## orthorhombic Rh48CrW15 (Fmm2, no. 42)
DFT (r2SCAN) results
volume: 14.0 Å³/atom

## tetragonal Bi3Ba7O2 (I4/mmm, no. 139)
r²SCAN+rVV10 results
volume: 35.0 Å³/atom